crystal; symmetry; system; theory; result; lab value
NaTaTe2; P63/mmc; temperature: 300; Boltzmann equation in r2SCAN+rVV10; "mean lattice thermal conductivity at 300 K by the Boltzmann equation in r2SCAN 3.70 W/(m K); lattice thermal conductivity in its worst direction at 300 K by the Boltzmann equation in r2SCAN 2.14 W/(m K); ratio of the best direction's lattice thermal conductivity to the worst's at 300 K by the Boltzmann equation in r2SCAN 2.09; mean width of the phonons, as a share of their frequency, at 300 K by the Boltzmann equation in r2SCAN 1.50 %; share of the lattice thermal conductivity that is tunnelling between modes at 300 K by the Boltzmann equation in r2SCAN 4.00 %"; -
Cd1 P2 Sn1; R3m, rhombohedral; -; r2SCAN+rVV10; "density 4.78 g/cm³; energy above competing phases 86 meV/atom; cohesive energy 3.05 eV/atom; states at Fermi level 0.08 per eV per atom"; Cd1 P2 Sn1 (chalcopyrite, I-42d): density 4.85 g/cm³ (298 K, X-ray)
O1 Y2; P-3m1, trigonal; (0001) facet; r²SCAN; surface energy 0.70 J/m²; -
Au2 Cl30 Na8 Te5; P-1, triclinic; -; r2SCAN+rVV10; volume 26.5 Å³ per atom; -
Ac2 Cu1 Li1 O2 Se2; P-4m2, tetragonal; -; HSE06; "computed least direct gap 2.92 eV; computed band gap with spin-orbit coupling 2.80 eV"; -
CoZn2; P-3m1; (0001) surface, slab: large; r²SCAN; adsorption energy of O by r2SCAN 0.38 eV; -
Au1 Pt3; R-3m, rhombohedral; -; r²SCAN; volume 15.8 Å³ per atom; -
In3 S4 Ta1; I-43m, cubic; -; r²SCAN; net magnetic moment 0.00 μB per atom; -
Al3 Ti1; R-3m, rhombohedral; -; r²SCAN; bulk modulus 103 GPa; Al3 Ti1 (tI8, I4/mmm): bulk modulus 105.6 GPa (polycrystal, average of single-crystal constants)
Ca3Sc2Si3O12; Ia-3d; -; r2SCAN+U, at the excited state's structure; depth of Ce³⁺'s 5d level below the conduction band 1.07 eV; -
Ca1 P2 Zr1; P-3m1, trigonal; -; r²SCAN; net magnetic moment 0.00 μB per atom; -
Lu1 Na3 P6 S18 Y2; P-1, triclinic; -; r2SCAN+rVV10; formation energy -1.08 eV per atom; -